DFT results

alpha-Al2O3 in R-3c, interstitial Ir, charge -2, spin 1/2, about C1 symmetry, nucleus: O with 3 Al at 1.81 to 1.92 Å and 1 Ir at 2.31 Å, part of the defect, 2.31 Å from the atom with the most spin by hybrid DFT (HSE06) (remark: a lower, rearranged state exists) -> ¹⁷O Fermi contact term -107 MHz, A_dip(¹⁷O) (A∥ = A_iso + 2A_dip) -26.5 MHz, ¹⁷O C_Q -3.67 MHz, η_EFG 0.89, site spin magnetisation (Voronoi-cell integration) 0.157 electrons, local s-channel spin population (PAW-sphere projection) 0.013 electrons
monoclinic HfO2 in P21/c, Os on Hf's site, charge +2, spin 1, about C1 symmetry, nucleus: O with 1 Os at 2.01 Å and 3 Hf at 2.19 to 2.32 Å, 2.01 Å from the atom with the most spin by DD-PBE0 on HSE06 geometries -> ¹⁷O Fermi contact term -3.25 MHz, A_dip(¹⁷O) (A∥ = A_iso + 2A_dip) -4.13 MHz, ¹⁷O C_Q -5.85 MHz, site spin magnetisation (Voronoi-cell integration) 0.067 electrons
ordered Hf0.5Zr0.5O2 in Pc, H interstitial next to Ti at the Hf position, polar orthorhombic phase, Hf and Zr in alternate (001) planes, charge -2, spin 1/2, about C1 symmetry, nucleus: O with 1 Ti at 2.05 Å, 2 Zr at 2.06 to 2.09 Å and 1 H at 2.32 Å, 2.05 Å from the atom with the most spin by DD-PBE0 on HSE06 geometries -> ¹⁷O Fermi contact term 3.23 MHz, A_dip(¹⁷O) (A∥ = A_iso + 2A_dip) -0.93 MHz, ¹⁷O C_Q 1.31 MHz, site spin magnetisation (Voronoi-cell integration) -0.003 electrons
monoclinic zirconia, La at the Zr position next to F at the O position, charge +1, spin 1/2, on the O site with 3 Zr at a mean 2.09 Å, about C1 symmetry, nucleus: O with 2 Zr at 2.06 to 2.12 Å, 1 O at 2.10 Å and 1 La at 2.36 Å, with the most spin by PBEsol on HSE06 geometries (remark: a lower, rearranged state exists) -> ¹⁷O Fermi contact term -37.1 MHz, A_dip(¹⁷O) (A∥ = A_iso + 2A_dip) -66.7 MHz, ¹⁷O C_Q -6.35 MHz, site spin magnetisation (Voronoi-cell integration) 0.418 electrons